| formula | space group | case | method | remark | result |
|---|---|---|---|---|---|
| CaCu2O3 | Pmmn | Ge substituting for O (3-fold site), 1 in 24 | r²SCAN | - | density of states within about 0.4 eV of the Fermi level 0.261 states/eV per atom |
| BiSb2Te4 | R-3m | neutral Te vacancy (6-fold site), 28-atom cell, from the pure elements | vdW-DF2 | doubtful: it includes the strain energy of another functional's geometry | defect formation energy -1.03 eV |
| BaPtSn₃ intermetallic | I4mm | neutral Pt vacancy, supercell of 25 atoms | HSEsol | - | density of states within about 0.4 eV of the Fermi level 0.318 states/eV per atom |
| FrCdP (francium cadmium phosphide) | P4/nmm | (100) facet, film 15.7 angstroms in thickness | r²SCAN | - | surface energy 0.40 J/m2 |
| TaPd intermetallic | P4/nmm | - | r²SCAN | - | lattice constant a 3.289 Å; lattice constant c 6.062 Å |
| InCrS₃ (indium chromium sulfide) | - | neutral In vacancy in a sheet, supercell of 20 atoms | r²SCAN | doubtful | height between the outermost atoms 6.015 Å; mean outward shift of the defect site's first shell of neighbours -0.275 Å; largest shift of a host atom 0.515 Å |
| Ag₂Cu₅ intermetallic | I4/mmm | (101) facet, film 8.2 angstroms in thickness | HSE06 | doubtful: it includes the strain energy of another functional's geometry | surface energy 1.26 J/m2 |
| Ca2SF2 | - | (11-20) film, about 10 Å thick (on the ordered crystal's own axes), with Pb for the outermost Ca | WC | - | calculated smallest direct gap 2.299 eV |
| CuMnBiSe₃ (copper manganese bismuth selenide) | P2₁/m | - | HSE06 | not the ground state | energy of formation -0.51 eV/atom |
| Na₂S₂O₇ | P1̄ | neutral O vacancy (site 2 of 7), supercell of 44 atoms | LDA | - | calculated widest gap near the Fermi level 4.834 eV; calculated gap between filled and empty levels 4.834 eV |
| CsSnSe₃ (cesium tin selenide) | P1̄ | (100) facet, film 5.9 angstroms in thickness | r²SCAN | - | mean distance to the nearest neighbour 2.693 Å; distance between the film's outermost nuclei 3.487 Å; shortest distance between two atoms 2.386 Å |
| Mn₃Sn intermetallic | P6₃/mmc | - | PBEsol | - | net moment 1.24 μB/atom |
| In₂ZrCl₆ (indium zirconium chloride) | C2/m | (001) facet, film 11.5 angstroms in thickness | HSE06 | - | electron affinity 3.79 eV |
| Ba₂GeNAs | P2₁/m | (010) facet, film 10.4 angstroms in thickness | optPBE-vdW | - | electron affinity 2.83 eV |
| PdNiAu₂Sn₆ intermetallic | P2₁/c | - | r2SCAN+rVV10 | - | volume 21.5 Å³/atom |
| Fe₄Pt₂Pd₂Ni intermetallic | - | film, in (100) orientation,, about 11 Å thick, orientation given in the ordered crystal's axes, with manganese in place of the outermost palladium | PBEsol | - | density of states within about 0.2 eV of the Fermi level 0.874 states/eV per atom; spin polarisation near the Fermi level -48.80 %; largest spin moment on one atom 3.749 μB |
| ordered InP₀.₃₇₅As₀.₆₂₅ | P3m1 | substitutional Hg on the In site (site 3 of 8), substituted fraction x = 1/24 | r²SCAN | doubtful | net spin moment of the cell 0.453 μB; largest spin moment on one atom 0.041 μB |
| Sc₃NiZn₂ intermetallic | Cmmm | (010) facet, film 6.9 angstroms in thickness | r²SCAN | - | work function 4.00 eV |
| NaAlSi (sodium aluminum silicide) | P4/nmm | neutral Al antisite on the Na site, supercell of 24 atoms | r²SCAN | - | mean outward shift of the defect site's first shell of neighbours -0.041 Å; largest shift of a host atom 0.100 Å |
| CdZn3Te4 | Cm | (010) surface, 10.9 Å film | CHGNet 0.3.0+D3(BJ) (machine-learned potential) | - | surface energy 0.28 J/m2 |
| CaTi2O4 | Cmcm | Ag substituting for Ca, 1 in 6 | LDA | - | density of states within about 0.4 eV of the Fermi level 0.417 states/eV per atom |
| Sn₃Ge₃Se₂Te₄ | P1 | substitutional Ga on the Ge site (site 3 of 3), substituted fraction x = 1/6 | rVV10 | - | substitution energy -0.09 eV |
| ZnO | F-43m | H substituting for O, 1 in 16 | BLYP+D3 | doubtful | substitution energy 4.72 eV |
| Al₂GaPN₂ | C2 | - | rMS-RPBEl | doubtful: it includes the strain energy of another functional's geometry | energy of mixing from Al2GaP3 and Al2GaN3 in the Immm structure 276.3 meV/atom |